According to HSE06 on r²SCAN geometries, a Ga atom (bonded to 4 O; 3.03 Å from the defect) at an O vacancy (charge +2; the missing O was bonded to 3 Ga; nearest metals Ga at 2.4 Å, Ga at 2.7 Å, Ga at 2.8 Å, Ga at 3.0 Å and Ga at 3.0 Å) in Ga₂O₃ in the amorphous phase (remark: such values missed their lab check; a learned potential made the glass) has a quadrupole coupling C_Q of ⁷¹Ga of 25.7 MHz.
According to r²SCAN molecular dynamics, the recoil ejection of Hf from the surface of m-HfO₂(1̄11) bearing 2.3 nm⁻² terminal and 2.3 nm⁻² bridging OH, then with F substituted for OH at 4.6 nm⁻² (kick along the outward normal to the Hf atom, which has 5 Hf-O and 2 Hf-F bonds to the surface and lies 1.19 Å below the highest atom, 1.31 nm² cell at 0 K, one trajectory after a recoil of 22.85 eV) has an angle of its flight from the normal (as the HfF2O comes clear) of 43 degrees, a kinetic energy of its lateral motion (as the HfF2O comes clear) of 0.98 eV, a kinetic energy of its rotation and vibration (as the HfF2O comes clear) of 2.42 eV, a kinetic energy of the slab (as the HfF2O comes clear) of 3.12 eV and a largest displacement in the slab (as the HfF2O comes clear) of 1.10 Å.
According to rev-vdW-DF2, multilayer MoSe₂ with 4 layers ordered AbA, BcB, AbA, BaB from the bottom up (sites lettered from the bottom, anions in capitals) (remark: not checked against measurements; sensitive to the choice of valence shells) has an interlayer binding energy (per interface) of 22.73 meV/Å².
According to LC-ωPBE-D3(BJ)/SMD//B3LYP-D4, the aqueous cleavage of the Si-O bond of Si(OSiH3)2(O⁻)-OSiH3 (a cluster model of SiO2 in an alkali) by HF with H3O⁺ (3 further explicit waters, etchant at 1 mol/L, its parts already together, associative path) (remark: this method missed its lab check) has a Gibbs energy of the reactant complex relative to the separated reactants (25 °C) of -73.5 kJ/mol, a Gibbs energy of the first transition state relative to the separated reactants (Si-F forms and H transfer, 25 °C) of -28.6 kJ/mol, a Gibbs energy of the first intermediate relative to the separated reactants (adduct, 25 °C) of -46.7 kJ/mol, a Gibbs energy of the second intermediate relative to the separated reactants (adduct, 25 °C) of -43.5 kJ/mol and a Gibbs energy of the product complex relative to the separated reactants (25 °C) of -70.6 kJ/mol.
At the r²SCAN+rVV10 level, a C atom (bonded to O and 2 C, and to Ge of the surface) of intact adsorbed hexafluoroacetylacetone (enol) on bare Ge(100) in the p(2×2) buckled-dimer reconstruction (coverage 0.78 per nm²) shows a bond length C-O of 1.42 Å, a shortest bond length C-C of 1.49 Å, a longest bond length C-C of 1.52 Å, a bond length C-Ge (to the surface) of 2.06 Å and a height above the adsorbate-free surface's top heavy atom of 1.5 Å.
According to harmonic transition-state theory on optB88-vdW//rev-vdW-DF2, the C₂H₅* → CH₃CH* + H* step on Al-terminated D0₂₃-ZrAl₃(110) (remark: the same calculation in rev-vdW-DF2 missed its lab check on barriers) has a log10 of the forward rate constant in s⁻¹ (200 °C) of 0.0, a log10 of the forward rate constant in s⁻¹ (300 °C) of 2.2, a log10 of the forward rate constant in s⁻¹ (400 °C) of 3.7 and a log10 of the backward rate constant in s⁻¹ (300 °C, per site at unit coverages) of 0.9.
At the one-shot HSE06 on r²SCAN+rVV10 orbitals and geometries level, a free-standing (11-20) film of 12 cation layers cut from hexagonal (P-3m1) La2O3 (indexed on a 3.9 × 3.9 × 6.1 Å cell, bare) (remark: this method missed its lab check; the k-mesh can miss a band edge) shows an ionisation energy (from the bulk band edge, mean of both faces) of 5.07 eV.
According to DFT-HSE06, polar orthorhombic HfO₂ (space group Pca2_1) with 6.25% of the cations replaced by Ba and 12.5% by Ta (stress-free, one quasi-random Hf26Ta4Ba2O64 cell) (remark: not checked against measurements) has a calculated band gap (counting any defect levels) of 4.6 eV.